DFT results

## ZrSe₂ under ZrSSe (S-Zr-Se from the bottom), AbC AcB-stacked bilayer, registry given bottom first, anions in caps, strained to a shared lattice constant a
rev-vdW-DF2 with spin-orbit coupling results
remark: not checked against measurements; rough, as the gap is nearly or fully closed
valence band maximum relative to the vacuum above (at Γ): -5.519 eV
share of the valence band maximum on layer 1 from the bottom: 99 %
share of the valence band maximum on layer 2 from the bottom: 1 %
conduction band minimum relative to the vacuum above (at M): -5.374 eV
share of the conduction band minimum on layer 1 from the bottom: 48 %
share of the conduction band minimum on layer 2 from the bottom: 52 %

## 6-layer MoS₂ with stacking order AbA-CaC-AbA-BcB-AbA-BcB, anion positions in capital letters, lowest atomic plane first
rev-vdW-DF2 results
remark: not checked against measurements
valence band maximum relative to the vacuum above: -5.554 eV
conduction band minimum relative to the vacuum above: -4.651 eV

## bilayer of GaSe-type GaInSe2 (Se-In-Ga-Se from the bottom) on ZrSe2 in AbC BaaB stacking, registry given bottom first, anions in caps, strained to a shared lattice constant a
rev-vdW-DF2 with spin-orbit coupling results
remark: not checked against measurements
valence band maximum relative to the vacuum above (at Γ): -5.520 eV
share of the valence band maximum on layer 1 from the bottom: 92 %
share of the valence band maximum on layer 2 from the bottom: 8 %
conduction band minimum relative to the vacuum above (at M): -5.091 eV
share of the conduction band minimum on layer 1 from the bottom: 99 %
share of the conduction band minimum on layer 2 from the bottom: 1 %

## bilayer of GaSe-type Ga2SSe (Se-Ga-Ga-S from the bottom) on GaSe in AbbA CbbC stacking, registry given bottom first, anions in caps, strained to a shared lattice constant a
r²SCAN+rVV10 results
remark: not checked against measurements
valence band maximum relative to the vacuum above (at 0.17 of the way from Γ to K): -6.009 eV
share of the valence band maximum on layer 1 from the bottom: 48 %
share of the valence band maximum on layer 2 from the bottom: 52 %
conduction band minimum relative to the vacuum above (at Γ): -3.886 eV
share of the conduction band minimum on layer 1 from the bottom: 21 %
share of the conduction band minimum on layer 2 from the bottom: 79 %

## Janus WSSe homobilayer with atomic sequence Se-W-S-S-W-Se and stacking sequence AbA BcB from bottom to top, with -4% biaxial strain applied, stacking notation starts at the bottom, capitals mark anions
LDA results
remark: not checked against measurements
valence band maximum relative to the vacuum above: -5.038 eV
conduction band minimum relative to the vacuum above: -3.855 eV

## AbC BaC structure of the antiparallel (AP) bilayer with MgCl₂ above ZrS₂, registry given bottom first, anions in caps, strained to a shared lattice constant a
r²SCAN+rVV10 results
remark: not checked against measurements
valence band maximum relative to the vacuum above (at Γ): -6.694 eV
share of the valence band maximum on layer 1 from the bottom: 100 %
share of the valence band maximum on layer 2 from the bottom: 0.00 %
conduction band minimum relative to the vacuum above (at M): -5.244 eV
share of the conduction band minimum on layer 1 from the bottom: 100 %
share of the conduction band minimum on layer 2 from the bottom: 0.00 %

## AbC AbC-stacked ZrSSe/SnS₂ heterobilayer with ZrSSe on top, ordered Se-Zr-S from the bottom, registry given bottom first, anions in caps, strained to a shared lattice constant a
LDA results
remark: not checked against measurements
valence band maximum relative to the vacuum above: -5.883 eV
conduction band minimum relative to the vacuum above: -5.538 eV

## a bilayer of GaSe-type Ga2SSe (S-Ga-Ga-Se from the bottom) on GaS in AbbA CaaC stacking, sites lettered from the bottom, anions in capitals, strained to a common lattice
rev-vdW-DF2 results
remark: not checked against measurements
valence band maximum relative to the vacuum above: -5.831 eV
conduction band minimum relative to the vacuum above: -3.992 eV

## WSe₂ 6-layer with stacking sequence AbA/BcB/CaC/BcB/AbA/BcB, anion positions in capital letters, lowest atomic plane first
HSE06 on r²SCAN+rVV10 geometries results
remark: not checked against measurements
valence band maximum relative to the vacuum above (at Γ): -5.214 eV
share of the valence band maximum on layer 1 from the bottom: 3 %
share of the valence band maximum on layer 2 from the bottom: 21 %
share of the valence band maximum on layer 3 from the bottom: 39 %
share of the valence band maximum on layer 4 from the bottom: 27 %
share of the valence band maximum on layer 5 from the bottom: 9 %

## parallel bilayer of CdI₂-type ZnBr₂ on SnS₂ in AbC AbC stacking, registry given bottom first, anions in caps, strained to a shared lattice constant a
optB86b-vdW results
remark: not checked against measurements
valence band maximum relative to the vacuum above: -6.820 eV
conduction band minimum relative to the vacuum above: -5.282 eV

## parallel bilayer of H-WTe2 on ZrS2 in AbC AbA stacking, registry given bottom first, anions in caps, strained to a shared lattice constant a
HSE06 on r²SCAN+rVV10 geometries results
remark: not checked against measurements; rough, as the gap is nearly or fully closed
valence band maximum relative to the vacuum above (at K): -5.062 eV
share of the valence band maximum on layer 1 from the bottom: 0.00 %
share of the valence band maximum on layer 2 from the bottom: 100 %
conduction band minimum relative to the vacuum above (at M): -5.030 eV
share of the conduction band minimum on layer 1 from the bottom: 98 %
share of the conduction band minimum on layer 2 from the bottom: 2 %

## AcBbA BcCaB-stacked bilayer In₂S₃ (α-In₂Se₃ structure) with the tetrahedral sides facing each other, out-of-plane pressure of 2 GPa, stacking labeled bottom to top, anions in uppercase
HSE06 on r²SCAN+rVV10 geometries results
remark: not checked against measurements; a layer's own planes slip at some shifts, so it may keep its form only by symmetry
valence band maximum relative to the vacuum above (at 0.29 of the way from Γ to M): -7.741 eV
share of the valence band maximum on layer 1 from the bottom: 100 %
share of the valence band maximum on layer 2 from the bottom: 0.00 %
conduction band minimum relative to the vacuum above (at Γ): -5.891 eV
share of the conduction band minimum on layer 1 from the bottom: 46 %
share of the conduction band minimum on layer 2 from the bottom: 54 %

## a 6-layer stack of WS2 in AbA BcB CaC BcB CaC BcB stacking, sites lettered from the bottom, anions in capitals
rev-vdW-DF2 results
remark: not checked against measurements
valence band maximum relative to the vacuum above: -5.314 eV
conduction band minimum relative to the vacuum above: -4.261 eV

## bilayer of WSiGeN4 (N-Ge-N-W-N-Si-N from the bottom) on WSiGeN4 (N-Si-N-W-N-Ge-N from the bottom) in AbBcBbA CbBaBbC stacking, anion positions in capital letters, lowest atomic plane first
HSE06 on r²SCAN+rVV10 geometries results
remark: not checked against measurements
valence band maximum relative to the vacuum above (at Γ): -5.250 eV
share of the valence band maximum on layer 1 from the bottom: 50 %
share of the valence band maximum on layer 2 from the bottom: 50 %
conduction band minimum relative to the vacuum above (at K): -3.128 eV
share of the conduction band minimum on layer 1 from the bottom: 50 %
share of the conduction band minimum on layer 2 from the bottom: 50 %

## a parallel bilayer of GaSe-type AlS on PtS2 in AbC BccB stacking, sites lettered from the bottom, anions in capitals, strained to a common lattice
LDA results
remark: not checked against measurements
valence band maximum relative to the vacuum above: -6.046 eV
conduction band minimum relative to the vacuum above: -4.584 eV

## bilayer of BiTeBr (Br-Bi-Te from the bottom) on BiTeBr (Te-Bi-Br from the bottom) in AbC AbC stacking, anion positions in capital letters, lowest atomic plane first
r²SCAN+rVV10 results
remark: not checked against measurements
valence band maximum relative to the vacuum above (at 0.20 of the way from Γ to K): -5.948 eV
share of the valence band maximum on layer 1 from the bottom: 50 %
share of the valence band maximum on layer 2 from the bottom: 50 %
conduction band minimum relative to the vacuum above (at Γ): -4.093 eV
share of the conduction band minimum on layer 1 from the bottom: 50 %
share of the conduction band minimum on layer 2 from the bottom: 50 %

## AbA Ba-stacked BP on WSSe, with the WSSe atomic planes S, W, Se from the bottom up, registry given bottom first, anions in caps, strained to a shared lattice constant a
rev-vdW-DF2 results
remark: not checked against measurements
valence band maximum relative to the vacuum above: -5.218 eV
conduction band minimum relative to the vacuum above: -4.385 eV

## a parallel bilayer of Bi2SeTe2 in AbCaB AbCaB stacking, sites lettered from the bottom, anions in capitals
HSE06 on r²SCAN+rVV10 geometries results
remark: not checked against measurements
valence band maximum relative to the vacuum above (at 0.08 of the way from Γ to K): -5.577 eV
share of the valence band maximum on layer 1 from the bottom: 50 %
share of the valence band maximum on layer 2 from the bottom: 50 %
conduction band minimum relative to the vacuum above (at Γ): -4.487 eV
share of the conduction band minimum on layer 1 from the bottom: 50 %
share of the conduction band minimum on layer 2 from the bottom: 50 %

## a 4-layer stack of GaS in AbbA BaaB AccA CaaC stacking, sites lettered from the bottom, anions in capitals
HSE06 on r²SCAN+rVV10 geometries results
remark: not checked against measurements
valence band maximum relative to the vacuum above (at Γ): -6.282 eV
share of the valence band maximum on layer 1 from the bottom: 13 %
share of the valence band maximum on layer 2 from the bottom: 37 %
share of the valence band maximum on layer 3 from the bottom: 37 %
share of the valence band maximum on layer 4 from the bottom: 13 %
conduction band minimum relative to the vacuum above (at M): -3.734 eV

## a 4-layer stack of GaSe in AbbA BccB CbbC BaaB stacking, sites lettered from the bottom, anions in capitals
optB86b-vdW results
remark: not checked against measurements
valence band maximum relative to the vacuum above: -5.425 eV
conduction band minimum relative to the vacuum above: -4.308 eV

## antiparallel bilayer of H-WTe2 on HfS2 in AbC AcA stacking, registry given bottom first, anions in caps, strained to a shared lattice constant a
r²SCAN+rVV10 results
remark: not checked against measurements; rough, as the gap is nearly or fully closed
valence band maximum relative to the vacuum above (at K): -4.934 eV
share of the valence band maximum on layer 1 from the bottom: 0.00 %
share of the valence band maximum on layer 2 from the bottom: 100 %
conduction band minimum relative to the vacuum above (at M): -4.921 eV
share of the conduction band minimum on layer 1 from the bottom: 99 %
share of the conduction band minimum on layer 2 from the bottom: 1 %

## an SnS-type monolayer of SiSe, relaxed from a polar start
GGA-PBEsol results
remark: not checked against measurements; another form is lower than the polar one
valence band maximum relative to the vacuum above: -3.895 eV
conduction band minimum relative to the vacuum above: -3.549 eV

## antiparallel GaSe-type AlSe/ZrS₂ heterobilayer (AlSe on top) in AbC/AccA stacking, registry given bottom first, anions in caps, strained to a shared lattice constant a
r²SCAN+rVV10 results
remark: not checked against measurements
valence band maximum relative to the vacuum above (at 0.28 of the way from Γ to K): -6.051 eV
share of the valence band maximum on layer 1 from the bottom: 9 %
share of the valence band maximum on layer 2 from the bottom: 91 %
conduction band minimum relative to the vacuum above (at M): -5.178 eV
share of the conduction band minimum on layer 1 from the bottom: 99 %
share of the conduction band minimum on layer 2 from the bottom: 1 %

## bilayer of GaSe-type GaInS2 (S-Ga-In-S from the bottom) in AbbA BaaB stacking, anion positions in capital letters, lowest atomic plane first
LDA results
remark: not checked against measurements
valence band maximum relative to the vacuum above: -6.543 eV
conduction band minimum relative to the vacuum above: -5.061 eV